DFT results

r2SCAN gives As segregated at the Σ5 (310)[001] symmetric tilt grain boundary in fcc Cu (area per solute atom of 0.81 nm²) (remark: only its sign was checked against measurements) a change in Griffith work of interfacial separation per solute atom (Rice-Wang, negative if embrittling), solute kept at the site where cleavage finds it of -0.98 eV and a solute-induced change in work of separation, without solute migration to a more stable surface site of -0.19 J/m².